Simulation summary

crystal & symmetry & functional & tuned share of exact exchange at short range [%] & spread of the Wannier function that it's tuned on [Å²] \\
\hline
Ag2ZnSnTe4 & I-4 & an optimally tuned hybrid (PBE-based) & 31.1 & 3.18 \\